## Sc₄Ru₇Ge₆ (space group Im3̄m), neutral germanium monovacancy, germanium-rich environment
r²SCAN results
ΔEf: 2.97 eV

## orthorhombic MnAl₆, neutral manganese monovacancy, manganese-rich environment
r²SCAN results
ΔEf: 1.98 eV

## ZrIrSn (space group P6̄2c), neutral zirconium monovacancy, zirconium-rich environment
r²SCAN results
ΔEf: 3.59 eV

## PbSnTe₂ (space group P4/mmm), neutral tellurium monovacancy, Te-rich growth, Wyckoff site 1b at x = 0, y = 0, z = 0.5
r2SCAN+rVV10 results
ΔEf: 2.26 eV

## Ti7SiN8 (space group Fm-3m), neutral Ti vacancy, site 4a at 0 0 0, Ti-rich
r²SCAN results
ΔEf: 1.06 eV

## CaAuBi (space group F-43m), neutral Ca vacancy, Ca-rich
r2SCAN+rVV10 results
ΔEf: 2.89 eV

## GdMgAg (space group P-62m), neutral Ag vacancy, site 2d at 1/3 2/3 0.5, Ag-rich
r²SCAN results
ΔEf: 1.20 eV

## Mg₅Te₄S (space group I4̄m2), neutral tellurium monovacancy, Wyckoff 4f, x = 0, y = 0.5, z = 0.05, tellurium-rich growth conditions
r2SCAN+rVV10 results
ΔEf: 3.85 eV

## CdAlAsSe (space group R3m), neutral Se vacancy, Se-rich
r2SCAN+rVV10 results
ΔEf: 2.65 eV

## Ti₄CN₃ (space group Pm3̄m), neutral carbon monovacancy, carbon-rich environment
r²SCAN results
ΔEf: 0.68 eV

## HfZr₃O₈ (space group P1̄), neutral hafnium monovacancy, hafnium-rich environment
r²SCAN results
ΔEf: 15.27 eV

## Ba₂BiInSe₅ (space group Cmc2₁), neutral indium monovacancy, indium-rich environment
r2SCAN+rVV10 results
ΔEf: 3.95 eV

## Mg₂CrTaN₄ (space group P2/m), neutral chromium monovacancy, chromium-rich environment
r²SCAN results
ΔEf: 5.57 eV

## pyrochlore La₂Sn₂O₇, neutral tin monovacancy, tin-rich environment
r²SCAN results
ΔEf: 11.45 eV

## γ-Y₂Si₂O₇, neutral yttrium monovacancy, yttrium-rich environment
r²SCAN results
ΔEf: 15.80 eV

## ilmenite-type LiNbO₃, neutral lithium monovacancy, lithium-rich environment
r²SCAN results
ΔEf: 6.05 eV

## AgCd₂GaS₄ (space group Pmn2₁), neutral gallium monovacancy, gallium-rich environment
r²SCAN results
ΔEf: 5.05 eV

## xifengite (Fe₅Si₃), neutral iron monovacancy, 4d site at (1/3, 2/3, 0), Fe-rich limit
r²SCAN results
remark: Another defect let the crystal relax to a form that is 3 meV per atom lower, so the crystal may be unstable, though in a metal so small a gain may come from the sampling of k-points
ΔEf: 1.03 eV

## Hf₇ZrO₁₆ (space group P1), neutral oxygen monovacancy, under O-rich growth conditions, 1a site at x = 0.68, y = 0.43, z = 0.3
r²SCAN results
ΔEf: 6.49 eV

## C4H4O2N2 (space group P-1), neutral C vacancy, site 2i at 0.25 0.93 0.19, C-rich
r2SCAN+rVV10 results
ΔEf: -0.06 eV

## Ba3Sc(CO3)F7 (space group Cmcm), neutral F vacancy, site 4c at 0 0.89 0.25, F-rich
r²SCAN results
ΔEf: 6.55 eV

## Eu₅Zr₃S₁₂ (space group P6̄2m), neutral zirconium monovacancy, zirconium-rich environment
r²SCAN results
ΔEf: 7.65 eV

## CoTi₂O₂(PO₄)₂ (space group P2₁/c), neutral phosphorus monovacancy, phosphorus-rich environment
r2SCAN+U results
ΔEf: 12.88 eV

## K2NiF4-type Ca2SiO4 (space group I4/mmm), neutral Si vacancy, Si-rich
r²SCAN results
ΔEf: 13.28 eV

## BaBiNbO6 (space group P-31c), neutral Bi vacancy, Bi-rich
r²SCAN results
ΔEf: 6.31 eV

## Sr₃ZnCoO₆ (space group C2/c), neutral zinc monovacancy, zinc-rich environment
r2SCAN+U results
ΔEf: 5.08 eV

## VO₂(A) (space group P4/ncc), neutral oxygen monovacancy, at (0.09, 0.09, 0.38), Wyckoff 16g, in the O-rich regime
r2SCAN+U results
ΔEf: 3.97 eV

## Ba₃Ta₄O₁₂ (space group Im3̄m), neutral oxygen monovacancy, oxygen-rich environment
r²SCAN results
ΔEf: 7.13 eV

## Y2Mo3Si4 (space group P21/c), neutral Y vacancy, Y-rich
r²SCAN results
ΔEf: 3.41 eV

## KLiSe (space group P4/nmm), neutral potassium monovacancy, potassium-rich environment
r²SCAN results
ΔEf: 3.01 eV

## BaSiB₂Se₆ (space group P1), neutral boron monovacancy, under B-rich growth conditions, 1a site at x = 0.61, y = 0.47, z = 0.2
r²SCAN results
ΔEf: 1.85 eV

## Ca₃Al₂Ge₂ (space group Immm), neutral calcium monovacancy, under Ca-rich conditions, 4j site with fractional coordinates 0.5, 0, 0.19
r²SCAN results
ΔEf: 2.31 eV